Computed values

We ran r2SCAN+U on beta-VTeO4 (P21/c) and found that its energy of formation is -1.83 eV per atom.

When VRe2C2 (Cmcm) is calculated with r²SCAN, the energy of formation is 0.07 eV per atom.

When orthorhombic Th₂UTe₆ (#71) is calculated with GGA-PBE, the energy of formation is -0.89 eV per atom.

We ran r2SCAN+rVV10 on tetragonal magnesium iodide (#122) and found that its energy of formation is -1.15 eV per atom. Experimentally, MgI2 (P-3m1) has a formation enthalpy of -364 kJ/mol (298 K).

When orthorhombic Rb₂Ag₂GeS₄ (#70) is calculated with r2SCAN+rVV10, the energy of formation is -0.80 eV per atom.

When monoclinic LuSc₂RhC₄ (#12) is calculated with r²SCAN, the energy of formation is -0.57 eV per atom.

We ran r²SCAN on Ni2Au7Ga3 (Pmmm) and found that its energy of formation is -0.14 eV per atom.

We ran GGA-PBE on cubic BaF2 (Fm-3m) and found that its energy of formation is -3.89 eV per atom. In experiments on it, the formation enthalpy is -1207.1 kJ/mol (298 K).

We ran r2SCAN+U on hexagonal BaSrMn₂O₆ (#187) and found that its energy of formation is -2.51 eV per atom.

We ran r²SCAN on triclinic PdBrCl (#2) and found that its energy of formation is -0.52 eV per atom.

We ran r²SCAN on VRh3 (Pm-3m) and found that its energy of formation is -0.41 eV per atom.

We ran r2SCAN+U on Rb4NiO5 (P-1) and found that its energy of formation is -1.16 eV per atom.

We ran r²SCAN on tetragonal Lu₂NiSb₄ (#115) and found that its energy of formation is -0.72 eV per atom.

We ran r²SCAN on hexagonal diplatinum silicide and found that its energy of formation is -0.65 eV per atom. Measurements on Pt2Si (I4/mmm) find a formation enthalpy of -213.4 kJ/mol.

When BaSrAt4 (Pm) is calculated with r²SCAN, the energy of formation is -1.74 eV per atom.

We ran r2SCAN+rVV10 on MgO (Fm-3m) and found that its energy of formation is -3.03 eV per atom. Experiment gives it a formation enthalpy of -601.7 kJ/mol (NaCl type, 298 K).